* Ba2S6Th (P42/nmc, no. 137), (100) surface, 5.5 Å film: PBEsol surface energy 0.5 J/m²
* MoSiTa (Ima2, no. 46), (010) surface, 6.0 Å film: PET-OMat-S (machine-learned potential) surface energy 2.8 J/m²
* Hf2Se3 (P21/m, no. 11), (010) surface, 5.5 Å film: r²SCAN surface energy 0.8 J/m²
* AgN2NaO4 (Fdd2, no. 43), (010) surface, 8.3 Å film: r²SCAN surface energy 0.3 J/m²
* CrTa12 (R-3m, no. 166), (10-11) surface, 13.8 Å film: PET-MAD-S 1.6 (machine-learned potential) surface energy 2.7 J/m²
* inverse Heusler CoFe2Si (F-43m, no. 216), (110) surface, 7.8 Å film: r²SCAN surface energy 2.3 J/m²
* Al2AuBaGe (I4mm, no. 107), (100) surface, 6.6 Å film: PET-MAD-S 1.6 (machine-learned potential) surface energy 1.0 J/m²
* Al2B3As3Sb2 (Imm2), (010) surface, 7.5 Å film: PBEsol (remark: doubtful: the cells may differ in a second way, such as a distortion that only some of them made, so their differences needn't come from the stated change) surface energy 0.7 J/m²
* Cd4HgSe2Te3 (R3m), (010) surface, 6.7 Å film: HSE06 surface energy 0.2 J/m²
* Si2VZr2 (P4/mbm, no. 127), (100) surface, 6.6 Å film: MACE-MPA-0 (machine-learned potential) surface energy 2.4 J/m²
* CaGePt (Imm2, no. 44), (100) surface, 6.5 Å film: r²SCAN surface energy 1.2 J/m²
* ScHf4N4 (I4/m), (001) surface, 6.7 Å film: r2SCAN+D3(BJ)-ATM+SOC (remark: doubtful: it includes the strain energy of another functional's geometry) surface energy 1.9 J/m²
* Ag2HgGeSe2Te2 (Fmm2), (110) surface, 9.2 Å film: PBEsol surface energy 0.3 J/m²
* LaVO3 (Pnma), (100) surface, 11.0 Å film: r²SCAN (remark: not the ground state) surface energy 1.4 J/m²
* Al6NbTi5 (Immm, no. 71), (001) surface, 17.8 Å film: HSEsol (remark: doubtful: it includes the strain energy of another functional's geometry) surface energy 1.9 J/m²
* FeGe4La2 (Amm2, no. 38), (110) surface, 7.6 Å film: r²SCAN (remark: doubtful) surface energy 1.0 J/m²
* GaInN5Sc3 (Imm2, no. 44), (010) surface, 9.0 Å film: LDA (remark: doubtful: it includes the strain energy of another functional's geometry) surface energy 1.3 J/m²
* L21 AlTiZr2, (110) surface, 9.5 Å film: r²SCAN surface energy 1.7 J/m²
* AuMnO3 (P21/m, no. 11), (100) surface, 13.3 Å film: HISS (remark: not the ground state; doubtful: it includes the strain energy of another functional's geometry) surface energy 2.2 J/m²
* CoNi4Sc5 (P4/mmm, no. 123), (110) surface, 4.4 Å film: HISS (remark: doubtful: it includes the strain energy of another functional's geometry) surface energy 1.6 J/m²
* NbPd3Zn2 (P4/mmm), (110) surface, 4.0 Å film: PET-OMAD-S (machine-learned potential) surface energy 1.8 J/m²
* Cu3InSe4 (I-42m, no. 121), (100) surface, 14.0 Å film: PBEsol surface energy 0.7 J/m²
* Ti2GaC (R-3m), (11-20) surface, 6.1 Å film: PET-MAD-S 1.6 (machine-learned potential) surface energy 2.6 J/m²
* Pb3CdTe4 (R-3m), (11-20) surface, 6.7 Å film: MACE-MPA-0 (machine-learned potential) surface energy 0.3 J/m²
* CSnTi3 (P4/mbm, no. 127), (100) surface, 8.9 Å film: PBEsol surface energy 2.2 J/m²
* La2AsSe (P4/mmm), (110) surface, 12.1 Å film: PET-MAD-S 1.6 (machine-learned potential) surface energy 0.6 J/m²
* Hg2MgSe3 (Imm2, no. 44), (100) surface, 10.8 Å film: SevenNet-0 (machine-learned potential) surface energy 0.2 J/m²
* orthorhombic CsIO4, (001) surface, 14.4 Å film: HSE06 surface energy 0.1 J/m²
* Al2LaO6Sc (Imm2, no. 44), (100) surface, 10.6 Å film: SevenNet-l3i5 (machine-learned potential) (remark: doubtful: the cells may differ in a second way, such as a distortion that only some of them made, so their differences needn't come from the stated change) surface energy 1.0 J/m²
* ReB2-type RuB2 (P63/mmc), (11-20) surface, 8.7 Å film: PBEsol surface energy 2.9 J/m²
* Ge2Ti3 (P4/mbm, no. 127), (100) surface, 10.1 Å film: WC (remark: doubtful: it includes the strain energy of another functional's geometry) surface energy 2.5 J/m²
* Ge2LaPdZn (I-4m2, no. 119), (100) surface, 8.4 Å film: MS-PBEl (remark: doubtful: it includes the strain energy of another functional's geometry) surface energy 1.2 J/m²